Calculated properties

DFT-r2SCAN gives CaSrBaF6 in P3m1 a magnetic moment of 0.00 μB per atom.